Computed values

| Crystal | Symmetry | System | Theory | Result |
|---|---|---|---|---|
| B7N5P2 | R3m | Te substituting for P (site 1 of 2), 16.7% Te | GFN1-xTB (tight binding) | density of states N(E) averaged over approximately EF ± 0.4 eV 0.171 states/eV per atom |
| Ti3Fe3As2P | P-6, no. 174 | - | mBEEF | density of states N(E) averaged over approximately EF ± 0.4 eV 0.639 states/eV per atom; TiFeP–TiFeAs mixing energy (P-62m endmembers as reference) -1.446 meV atom⁻¹ |
| MgTi2Rh3 | P4/mmm, no. 123 | neutral Ti vacancy defect, simulation box of 24 atoms | GGA-PBEsol | density of states N(E) averaged over approximately EF ± 0.4 eV 0.490 states/eV per atom |
| NiAs-type VS | - | - | DFT-LDA | density of states N(E) averaged over approximately EF ± 0.4 eV 0.791 states/eV per atom |
| corundum-type V2O3 | - | O-site H, site fraction 1/24 | HSE06 hybrid DFT | density of states N(E) averaged over approximately EF ± 0.4 eV 0.004 states/eV per atom; cell spin magnetic moment 33 μB; largest local spin magnetic moment μ_spin 1.933 μB |
| Mg2CuGa8 | Cmmm, no. 65 | Ga-site Sn (site 2 of 3), site fraction 1/24 | HSE06 hybrid DFT | density of states N(E) averaged over approximately EF ± 0.4 eV 0.317 states/eV per atom |
| Zr2VS4Te2 | Cm, no. 8 | neutral vanadium-on-Zr antisite defect (4-fold site), simulation box of 27 atoms | HSE06+D3(BJ) | density of states N(E) averaged over approximately EF ± 0.4 eV 0.200 states/eV per atom; spin polarization P close to the Fermi level 27.22 %; cell spin magnetic moment 6.017 μB; largest local spin magnetic moment μ_spin 1.733 μB |
| ZrCo2Al | Fm-3m | - | DFT-LDA | density of states N(E) averaged over approximately EF ± 0.4 eV 0.725 states/eV per atom; spin polarization P close to the Fermi level 15.28 %; largest local spin magnetic moment μ_spin 0.443 μB |